Calculated properties

[r²SCAN-D4/SMD//B3LYP-D4] the aqueous cleavage of the Si-O bond of Si(CH3)2-O in the ring Si(CH3)2O(SiH2O)2 (a cluster model of a low-k organosilicate) by water, 3 further explicit waters, in pure water, an alternative to the lowest path found, associative path (remark: this method missed its lab check): maximum Gibbs energy rise from the reactants or any minimum to a later transition state at 25 °C = 120.0 kJ mol⁻¹
[r²SCAN-D4/SMD//B3LYP-D4] reaction of the HF2⁻ anion with Si(OSiH3)F2–OSiH3 (model compound for SiO2) that cleaves the Si–O linkage in water, 3 additional explicit waters, etchant concentration 1 mol/L, associative mechanism, alternative to the lowest-energy path located (remark: this method missed its lab check): maximum Gibbs energy rise from the reactants or any minimum to a later transition state at 25 °C = 23.2 kJ mol⁻¹